Computed values

formula	symmetry	method	volume per atom [A^3/atom]
ScMn2Fe4InSn5	Amm2	DFT-r2SCAN	17.6
Y2Mg7OsAu8Sn9	Imm2	DFT-PBEsol	22.6
RbHf5N6	R-3m	DFT-r2SCAN	13.0
Li10Mg3Zn7N10	C222	DFT-r2SCAN	9.7
CuVO4	Imma	DFT-r2SCAN	10.9
HfTi2Ni2	C2/m	DFT-r2SCAN	15.5
Ca7La16BeSn8O48	P1	DFT-HSE06	14.3
GdAg16In14GaSe16S16	P1	r²SCAN+rVV10	25.7